{"compound": "Pb4SeTe3", "space_group": "R-3m", "system": "+3% uniaxial strain along [11-20], other dimensions held", "method": "DFT-PBE", "mean distance to the closest neighbouring atom [Å]": 3.215, "smallest first-neighbour distance of lead [Å]": 3.126, "longest center-to-vertex distance in the Pb coordination polyhedron [Å]": 3.318}
{"compound": "HfTaSi", "space_group": "Ima2", "system": "on the lattice of HfWSi", "method": "DFT-PBEsol", "mean distance to the closest neighbouring atom [Å]": 2.598, "⟨dNN⟩ (Ta site, 4-fold coordination) [Å]": 2.630}
{"compound": "Li4CoF7", "space_group": "F-43m", "system": "+0.75% biaxial strain in the (001) plane", "method": "DFT-PBE", "remark": "doubtful: the cells may differ in a second way, such as a distortion that only some of them made, so their differences needn't come from the stated change", "mean distance to the closest neighbouring atom [Å]": 1.857, "smallest first-neighbour distance of lithium [Å]": 1.789, "longest center-to-vertex distance in the Li coordination polyhedron [Å]": 1.910, "strain perpendicular to the (001) plane [%]": -1.083}
{"compound": "CuPd3", "space_group": "Cmmm, no. 65", "system": "biaxially strained by +1.6% in the (001) plane, cell otherwise fixed", "method": "DFT-PBEsol", "mean distance to the closest neighbouring atom [Å]": 2.706, "smallest first-neighbour distance of copper [Å]": 2.706, "longest center-to-vertex distance in the Cu coordination polyhedron [Å]": 2.735}